DFT results

* Tl2VTe3O12 (space group R-3m, #166): r2SCAN main component V_zz of the EFG tensor at Tl -0.049 ×10²¹ V/m², EFG asymmetry parameter η at the Tl site 0.00, main component V_zz of the EFG tensor at V -9.81 ×10²¹ V/m², EFG asymmetry parameter η at the V site 0.00, V quadrupolar coupling magnitude 12.3 MHz, position of the highest-frequency peak in the vanadium NQR spectrum 2.64 MHz
* KBSe2 (space group R-3c): r2SCAN+rVV10 mean K Bader volume 22.1 Å³, mean B Bader volume 8.4 Å³, mean Se Bader volume 39.5 Å³